DFT results

GGA-PBE run on wurtzite AlN in P63mc, (10-10) surface, 5.4 Å film finished: mean distance to the nearest neighbour = 1.807 Å, distance between the film's outermost nuclei = 3.539 Å, shortest distance between two atoms = 1.784 Å